Simulation summary

Compound	Symmetry	Theory	Remark	Bulk modulus K [GPa]
In1 Pd1 Ti1	P-62m, hexagonal	r²SCAN	doubtful	133
Cr1 Mn2 Pt1	P4/mmm, tetragonal	PBEsol	doubtful	179
Ga2 Li2 S1 Se3	C2, monoclinic	PET-MAD-S 1.6+D3(BJ) (machine-learned potential)	-	42
Al1 In3 Mo2 Sc1	Fmm2, orthorhombic	HSE06	-	128
SrYPt2P2	P-3m1	PET-OMAD-S (machine-learned potential)	-	101
Po1 Te3 Y4	Pm-3m, cubic	HSE06	-	65
Cr2 Sb1 Te6	P-31m, trigonal	PBEsol	not the ground state	46
Ag1 Sn1 Y2	P4/mmm, tetragonal	HISS	-	68
Ag1 In2 Sb1 Te2	I-4m2, tetragonal	PET-OMat-S (machine-learned potential)	-	36
Bi1 Cu1 S3 Sr1	P21/m, monoclinic	MACE-MPA-0+D3(BJ) (machine-learned potential)	-	54
As3 Be2 P1 Si2	C2, monoclinic	HSE06	-	89
Cu1 Ga2 P1 S1 Se1	C2221, orthorhombic	HSE06	-	77
Ca1 Ni2 P4	Fddd, orthorhombic	SevenNet-l3i5 (machine-learned potential)	-	101
As1 Au1 Zr4	P4/mcc, tetragonal	PBEsol	-	131
Ag1 Al3 Cu3	R3m, rhombohedral	PET-MAD-S 1.6 (machine-learned potential)	-	104
Ca3 Mg1 O12 Ti4	Pm, monoclinic	MACE-MPA-0 (machine-learned potential)	-	137